Computed values

gas-phase protolysis TiHCpCl2 + H2 → TiH2CpCl + HCl
functional: transition-state theory with Eckart tunneling on PBE0-D3(BJ)//ωB97X-D3(BJ)
remark: the same calculation in ωB97M-V missed its lab check on rates
log10 of the rate constant in cm³ molecule⁻¹ s⁻¹ (100 °C, high-pressure limit): -34.7
log10 of the rate constant in cm³ molecule⁻¹ s⁻¹ (200 °C, high-pressure limit): -29.8
log10 of the rate constant in cm³ molecule⁻¹ s⁻¹ (300 °C, high-pressure limit): -26.5
log10 of the rate constant in cm³ molecule⁻¹ s⁻¹ (400 °C, high-pressure limit): -24.3

vapor-phase oxidative addition (OA) step Ir(CH2CHCH2)(CO)2 + CH3CH2I → Ir(CH2CHCH2)(C2H5)I(CO)2
functional: transition-state theory with Eckart tunneling on PW6B95-D3(BJ)//ωB97X-D3(BJ)
remark: the same calculation in ωB97M-V missed its lab check on rates; may be far slower at low pressure; backside and radical paths weren't searched
log10 of the rate constant in cm³ molecule⁻¹ s⁻¹ (100 °C, high-pressure limit): -34.4
log10 of the rate constant in cm³ molecule⁻¹ s⁻¹ (200 °C, high-pressure limit): -30.3
log10 of the rate constant in cm³ molecule⁻¹ s⁻¹ (300 °C, high-pressure limit): -27.7
log10 of the rate constant in cm³ molecule⁻¹ s⁻¹ (400 °C, high-pressure limit): -25.8

gas-phase abstraction Al(CH3CH(CH3)O)(CH3)2 + F → Al(CH3CH(CH3)O)(CH2)(CH3) + HF
functional: transition-state theory with Eckart tunneling on PBE0-D3(BJ)//ωB97X-D3(BJ)
remark: in ωB97M-V at 300 °C it's limited by collisions, so only an upper bound; overstated, as the saddle lies below the reactants; the pair may be trapped as a complex
log10 of the rate constant in cm³ molecule⁻¹ s⁻¹ (100 °C, high-pressure limit): -9.3
log10 of the rate constant in cm³ molecule⁻¹ s⁻¹ (200 °C, high-pressure limit): -9.2
log10 of the rate constant in cm³ molecule⁻¹ s⁻¹ (300 °C, high-pressure limit): -9.2
log10 of the rate constant in cm³ molecule⁻¹ s⁻¹ (400 °C, high-pressure limit): -9.1

gas-phase abstraction Rh(EtCp)(cod) + OH → Rh(cyclo[C(CH2CH2)CHCHCHCH])(cod) + H2O, cod: 1,5-cyclooctadiene
functional: transition-state theory with Eckart tunneling on ωB97M-V//ωB97X-D3(BJ)
remark: not checked against measurements
log10 of the rate constant in cm³ molecule⁻¹ s⁻¹ (100 °C, high-pressure limit): -13.1
log10 of the rate constant in cm³ molecule⁻¹ s⁻¹ (200 °C, high-pressure limit): -12.9
log10 of the rate constant in cm³ molecule⁻¹ s⁻¹ (300 °C, high-pressure limit): -12.8
log10 of the rate constant in cm³ molecule⁻¹ s⁻¹ (400 °C, high-pressure limit): -12.7

gas-phase reaction Ru(EtCp)(dmpd) + Si(NH2)4 → Ru(EtCp)(NH2) + Si(NH2)3(CH(C(CH2)(CH3))2), second reactant: a molecular model of an amino group; surface modeled: silicon nitride; dmpd: 2,4-dimethylpentadienyl
functional: transition-state theory with Eckart tunneling on PBE0-D3(BJ)//ωB97X-D3(BJ)
remark: not checked against measurements; another of the model's groups binds in the highest saddle, which may lie too low
log10 of the rate constant in cm³ molecule⁻¹ s⁻¹ (100 °C, high-pressure limit): -47.7
log10 of the rate constant in cm³ molecule⁻¹ s⁻¹ (200 °C, high-pressure limit): -39.9
log10 of the rate constant in cm³ molecule⁻¹ s⁻¹ (300 °C, high-pressure limit): -35.9
log10 of the rate constant in cm³ molecule⁻¹ s⁻¹ (400 °C, high-pressure limit): -33.0

gas-phase ligand exchange SiH2F2 + SiH4 → 2 SiH3F
functional: transition-state theory with Eckart tunneling on CCSD(T)//ωB97X-D3(BJ)
remark: not checked against measurements
log10 of the rate constant in cm³ molecule⁻¹ s⁻¹ (100 °C, high-pressure limit): -38.2
log10 of the rate constant in cm³ molecule⁻¹ s⁻¹ (200 °C, high-pressure limit): -32.8
log10 of the rate constant in cm³ molecule⁻¹ s⁻¹ (300 °C, high-pressure limit): -29.3
log10 of the rate constant in cm³ molecule⁻¹ s⁻¹ (400 °C, high-pressure limit): -26.8

the gas-phase abstraction Ga(CH3)3 + CF3 → Ga(CH2)(CH3)2 + CHF3
functional: transition-state theory with Eckart tunneling on PBE0-D3(BJ)//ωB97X-D3(BJ)
log10 of the rate constant in cm³ molecule⁻¹ s⁻¹ (100 °C, high-pressure limit): -16.0
log10 of the rate constant in cm³ molecule⁻¹ s⁻¹ (200 °C, high-pressure limit): -15.5
log10 of the rate constant in cm³ molecule⁻¹ s⁻¹ (300 °C, high-pressure limit): -15.2
log10 of the rate constant in cm³ molecule⁻¹ s⁻¹ (400 °C, high-pressure limit): -14.9

gas-phase protolysis MnCp2 + HI → MnCpI + CpH
functional: transition-state theory with Eckart tunneling on ωB97M-V//ωB97X-D3(BJ)
remark: this method missed its lab check on rates; a ground state's spin is unsure
log10 of the rate constant in cm³ molecule⁻¹ s⁻¹ (100 °C, high-pressure limit): -16.4
log10 of the rate constant in cm³ molecule⁻¹ s⁻¹ (200 °C, high-pressure limit): -15.7
log10 of the rate constant in cm³ molecule⁻¹ s⁻¹ (300 °C, high-pressure limit): -15.2
log10 of the rate constant in cm³ molecule⁻¹ s⁻¹ (400 °C, high-pressure limit): -14.8

the gas-phase protolysis InCp + HBr → InBr + CpH
functional: transition-state theory with Eckart tunneling on r2SCAN-D4//ωB97X-D3(BJ)
remark: the same calculation in ωB97M-V missed its lab check on rates
log10 of the rate constant in cm³ molecule⁻¹ s⁻¹ (100 °C, high-pressure limit): -14.6
log10 of the rate constant in cm³ molecule⁻¹ s⁻¹ (200 °C, high-pressure limit): -14.2
log10 of the rate constant in cm³ molecule⁻¹ s⁻¹ (300 °C, high-pressure limit): -13.9
log10 of the rate constant in cm³ molecule⁻¹ s⁻¹ (400 °C, high-pressure limit): -13.7

Si(OCH2)(OCH3)3 + CH4 abstraction channel of the gas-phase Si(OCH3)4 + CH3 reaction
functional: transition-state theory with Eckart tunneling on r2SCAN-D4//ωB97X-D3(BJ)
log10 of the rate constant in cm³ molecule⁻¹ s⁻¹ (100 °C, high-pressure limit): -16.3
log10 of the rate constant in cm³ molecule⁻¹ s⁻¹ (200 °C, high-pressure limit): -15.7
log10 of the rate constant in cm³ molecule⁻¹ s⁻¹ (300 °C, high-pressure limit): -15.2
log10 of the rate constant in cm³ molecule⁻¹ s⁻¹ (400 °C, high-pressure limit): -14.8

gas-phase reaction HfCp2Cl2 + Si(NH2)4 → Hf(NH2)CpCl2 + Si(NH2)3(cyclo[CHCHCHCHCH]), second reactant: a molecular model of an amino group; surface modeled: silicon nitride
functional: transition-state theory with Eckart tunneling on PBE0-D3(BJ)//ωB97X-D3(BJ)
remark: not checked against measurements; another of the model's groups binds in the highest saddle, which may lie too low
log10 of the rate constant in cm³ molecule⁻¹ s⁻¹ (100 °C, high-pressure limit): -31.8
log10 of the rate constant in cm³ molecule⁻¹ s⁻¹ (200 °C, high-pressure limit): -28.7
log10 of the rate constant in cm³ molecule⁻¹ s⁻¹ (300 °C, high-pressure limit): -26.7
log10 of the rate constant in cm³ molecule⁻¹ s⁻¹ (400 °C, high-pressure limit): -25.2

gas-phase protolytic ligand exchange between MoF6 and CH3C(O)OH forming Mo(CH3C(O)O)F5 and HF
functional: transition-state theory with Eckart tunneling on r2SCAN-D4//ωB97X-D3(BJ)
remark: the same calculation in ωB97M-V missed its lab check on rates
log10 of the rate constant in cm³ molecule⁻¹ s⁻¹ (100 °C, high-pressure limit): -18.9
log10 of the rate constant in cm³ molecule⁻¹ s⁻¹ (200 °C, high-pressure limit): -17.9
log10 of the rate constant in cm³ molecule⁻¹ s⁻¹ (300 °C, high-pressure limit): -17.3
log10 of the rate constant in cm³ molecule⁻¹ s⁻¹ (400 °C, high-pressure limit): -16.8